DFT results

compound; symmetry; functional; reflectance (450 nm) [%]; reflectance (550 nm) [%]; reflectance (633 nm) [%]; reflectance (650 nm) [%]
RhRu2YB; P4/mmm, No. 123; DFT-r2SCAN; 54; 43; 42; 43
Sn2PdLa5; Pbam, No. 55; DFT-r2SCAN; 47; 48; 51; 51
RhZn2; Cmcm; DFT-r2SCAN; 51; 54; 57; 58
Ga8Ge; Fmmm; DFT-r2SCAN; 87; 87; 88; 88
Y2PbO2; I4/mmm, No. 139; DFT-r2SCAN; 22; 44; 66; 67
Y3SbS2; P-3m1; DFT-r2SCAN; 22; 33; 45; 46
Ag6Zn3Al2; R-3m; DFT-r2SCAN; 73; 75; 75; 77
YIrC; P42/mmc; DFT-r2SCAN; 44; 51; 50; 51